Within LC-ωPBE-D3(BJ)/SMD//B3LYP-D4, the aqueous cleavage of the B-O bond of B(OH)2-OSi(OH)3 (a cluster model of borosilicate glass) by NH2OH (by its O) (3 further explicit waters, etchant at 1 mol/L, associative path) (remark: this method missed its lab check) is found to have an effective activation Gibbs energy at 25 °C (maximum rise above the lowest preceding minimum, reactants included) of 52.3 kJ/mol and a lg(k/s⁻¹) per bond from Eyring theory at 25 °C and c(etchant) = 1 mol/L of 3.6.